formula & space group & system & functional & remark & result \\
\hline
TiBa2O4 & P2_1/c, monoclinic & Rh_{Ti} defect, 1 of 4 replaced & GGA-PBEsol & - & total magnetic moment per cell 1 μ_B; maximum local spin moment 0.431 μ_B \\
TlCl & Fm-3m, cubic & (001) face, slab thickness = 12.7 Å & TASK & - & E_vac − E_VBM 5.94 eV \\
V4GeSiN2 & P-6m2 & - & r²SCAN & - & formation energy per atom -0.81 eV atom⁻¹ \\
VTl3Se4 & I-43m, cubic & Cl_{Se} defect, 1 of 16 replaced & GGA-PBEsol & - & total magnetic moment per cell 0.999 μ_B; maximum local spin moment 0.875 μ_B \\
Ni8Co4Fe & C2/m, monoclinic & - & BEEF-vdW & - & N(E) within ~0.4 eV of E_F 1.125 states/eV per atom; spin polarisation near the Fermi level -68.80 %; maximum local spin moment 2.693 μ_B \\
4H-SnS2 & - & B_{Sn} defect, 1 of 8 replaced & r²SCAN+rVV10 & - & ΔE_sub 2.88 eV \\
Mg2Zn3S3Te2 & R3m & (11-20) surface, 8.2 Å film & HSE & - & electron affinity (EA) 3.06 eV \\
ordered Ba0.75Sr0.25AgAs0.5Sb0.5 & Cm, monoclinic & - & r²SCAN & - & N(E) within ~0.4 eV of E_F 0.058 states/eV per atom; energy of mixing ΔE_mix (reference states: Ba2Ag2AsSb and Sr2Ag2AsSb, both in space group P-6m2) 3.861 meV atom⁻¹ \\
InPd4Sr & F-43m, cubic & - & BEEF-vdW & - & N(E) within ~0.4 eV of E_F 0.462 states/eV per atom \\
TaVMoRu & P4mm & Re substituting for Mo, 1 in 8 & rev-vdW-DF2 & doubtful: it includes the strain energy of another functional's geometry & ΔE_sub -0.38 eV \\
Cu4Au2Pt & I4/mmm, tetragonal & Ag_{Pt} defect, 1 of 4 replaced & WC & - & N(E) within ~0.4 eV of E_F 0.313 states/eV per atom \\
PtHf2Se3Te3 & - & Br_{Se} defect (site 2 of 3) in a sheet, 1 of 9 replaced & HSE & doubtful & E_vac − E_F 5.13 eV \\